Calculated properties

formula	symmetry	functional	unit-cell parameter a [Å]	b-axis lattice constant [Å]	unit-cell edge length c [Å]	density [g/cm³]	mean NN distance [Å]	average distance between each N atom and its closest neighbour [Å]
FeN2	Pnnm	PBEsol	3.823	4.565	2.528	6.312	1.522	1.327